Simulation summary

[DFT (PBEsol)] face-centered cubic ruthenium, vanadium on a lattice site, 1 of 27 replaced: density of states N(E) averaged over approximately E_F ± 0.4 eV = 1.082 states/eV per atom
[DFT (PBEsol)] breithauptite (nickel antimonide): density of states N(E) averaged over approximately E_F ± 0.4 eV = 0.524 states/eV per atom
[PBE+D3(BJ)] tetragonal LaMg4Si3 (space group #123): density of states N(E) averaged over approximately E_F ± 0.4 eV = 0.287 states/eV per atom
[DFT-LDA] MoSi4C5 (space group R3m), neutral C-on-Si antisite (site 4 of 4), 40-atom cell: density of states N(E) averaged over approximately E_F ± 0.4 eV = 0.197 states/eV per atom
[DFT (PBE)] rhombohedral Ga5N2P2As (space group #160): density of states N(E) averaged over approximately E_F ± 0.4 eV = 0.064 states/eV per atom
[DFT-LDA] tetragonal TaRu2Al (space group #123): density of states N(E) averaged over approximately E_F ± 0.4 eV = 0.269 states/eV per atom
[DFT-LDA] rhombohedral CoPd2Ni (space group #160): density of states N(E) averaged over approximately E_F ± 0.4 eV = 1.391 states/eV per atom, degree of spin polarisation around E_F = -57.10 %, maximum local spin moment = 1.881 Bohr magnetons
[r2SCAN meta-GGA] Ni3Al4 (space group C2/m): density of states N(E) averaged over approximately E_F ± 0.4 eV = 0.254 states/eV per atom
[r2SCAN+D3(BJ)] trigonal HfZrS2Te2 (space group #156): density of states N(E) averaged over approximately E_F ± 0.4 eV = 0.126 states/eV per atom
[r2SCAN+rVV10] MgLu2 (space group R32): density of states N(E) averaged over approximately E_F ± 0.4 eV = 1.198 states/eV per atom
[rev-vdW-DF2] trigonal TaWS3Se (space group #156), S-site Cl (ClS) (site 2 of 3), 1 of 12 replaced: density of states N(E) averaged over approximately E_F ± 0.4 eV = 0.351 states/eV per atom
[DFT (PBEsol)] trigonal Si3CGe2 (space group #156), neutral interstitial C (C(i)), 24 atoms per supercell: density of states N(E) averaged over approximately E_F ± 0.4 eV = 0.251 states/eV per atom
[DFT (PBEsol)] tetragonal Li2Sn5 (space group #127): density of states N(E) averaged over approximately E_F ± 0.4 eV = 0.334 states/eV per atom
[r2SCAN meta-GGA] TlInBi2 (space group Pmma): density of states N(E) averaged over approximately E_F ± 0.4 eV = 0.440 states/eV per atom
[DFT-LDA] TaWN2 (space group P-6m2): density of states N(E) averaged over approximately E_F ± 0.4 eV = 0.380 states/eV per atom
[DFT-LDA] Sn2Si3C4Ge (space group Cm): density of states N(E) averaged over approximately E_F ± 0.4 eV = 0.119 states/eV per atom
[optB88-vdW] W3GeSi5 (space group Fmm2), In substituting for Si (next to 1 Ge, 4 Si and 5 W), 20% In: density of states N(E) averaged over approximately E_F ± 0.4 eV = 0.290 states/eV per atom
[DFT (PBE)] hexagonal Hf3P2S3 (space group #189): density of states N(E) averaged over approximately E_F ± 0.4 eV = 0.177 states/eV per atom
[DFT (PBEsol)] rhombohedral TiHfCN (space group #160), neutral Hf vacancy (VHf), 28 atoms per supercell: density of states N(E) averaged over approximately E_F ± 0.4 eV = 0.206 states/eV per atom
[WC] hexagonal ordered W0.5Mo0.5Ru3 (space group #187): density of states N(E) averaged over approximately E_F ± 0.4 eV = 0.940 states/eV per atom
[DFT (PBE)] hexagonal VNbSe4 (space group #187), Nb-site Ge (Ge(Nb)), 1 of 4 replaced: density of states N(E) averaged over approximately E_F ± 0.4 eV = 0.552 states/eV per atom, degree of spin polarisation around E_F = -13.06 %, M_tot per cell = 3.549 Bohr magnetons, maximum local spin moment = 1.164 Bohr magnetons
[DFT (PBEsol)] tetragonal IrCuAl4 (space group #97): density of states N(E) averaged over approximately E_F ± 0.4 eV = 0.419 states/eV per atom
[DFT (PBEsol)] hexagonal Ti6SeS5 (space group #187), neutral interstitial N (N(i)), 36 atoms per supercell: density of states N(E) averaged over approximately E_F ± 0.4 eV = 0.585 states/eV per atom
[revPBE] rhombohedral InGaPSb (space group #160), neutral P-on-Sb antisite (PSb), 28 atoms per supercell: density of states N(E) averaged over approximately E_F ± 0.4 eV = 0.118 states/eV per atom